{"formula": "A15 Nb₃Au", "case": "iridium at the niobium position, 1 of 24 replaced", "xc": "r²SCAN", "DOS within ~0.4 eV of EF [states/eV per atom]": 1.052}
{"formula": "Ba2Pd4InSn3", "sg": "C222", "case": "Au substituting for Pd (site 2 of 3), 1 in 12", "xc": "r²SCAN", "DOS within ~0.4 eV of EF [states/eV per atom]": 0.559}
{"formula": "La5B2N4O2", "sg": "P-1", "case": "Cl substituting for O, 1 in 4", "xc": "GGA-PBEsol", "DOS within ~0.4 eV of EF [states/eV per atom]": 0.266}
{"formula": "Au₃InSbBi", "sg": "P2₁/m", "xc": "HSE03", "DOS within ~0.4 eV of EF [states/eV per atom]": 0.380}
{"formula": "Au₂In", "sg": "I4/mmm", "case": "copper at the gold position, 1 of 18 replaced", "xc": "r²SCAN", "DOS within ~0.4 eV of EF [states/eV per atom]": 0.309}
{"formula": "ordered Sn₀.₃₇₅Ge₀.₆₂₅", "sg": "Pmm2", "case": "aluminum at the tin position (site 1 of 3), 1 of 12 replaced", "xc": "r²SCAN", "DOS within ~0.4 eV of EF [states/eV per atom]": 0.139}
{"formula": "cubic Nb₃Sn", "xc": "HSEsol", "DOS within ~0.4 eV of EF [states/eV per atom]": 0.933}
{"formula": "Ti₅VN₃", "sg": "Cmmm", "case": "chromium at the vanadium position, 1 of 4 replaced", "xc": "GGA-PBEsol", "DOS within ~0.4 eV of EF [states/eV per atom]": 0.550, "spin polarization near the Fermi level [%]": 0.37, "cell spin magnetic moment [μB]": 0.683, "largest single-site spin moment (m_max) [μB]": 0.471}